Calculated properties

* hydrogenated silicon nitride glass (SiN:H, H atomic fraction 20%) represented by Si<sub>44</sub>N<sub>62</sub>H<sub>26</sub>, reaction Si-H + NH3 → Si-NH2 + H2 of one molecule with one Si-H bond, for the bond with the lowest-lying transition state identified: PBE0-D3(BJ) on r2SCAN+rVV10 geometries (remark: barely checked against measurements; the glass is a bond-switching model; probably about 0.2 eV too low, to judge by coupled cluster on molecules) activation barrier (from the molecule's lowest state beside the bond) 1.45 eV